Calculated properties

Calculations on the gas-phase dissociative ionization e⁻ + Ti(NHMe)(OMe)3 → Ti(OMe)3 + NHMe⁺ (rearranged) + 2 e⁻ with B2GP-PLYP-D3(BJ)//ωB97X-D3(BJ) (remark: not checked against measurements) yield a 0 K thermochemical limit for the reaction of 9.24 eV.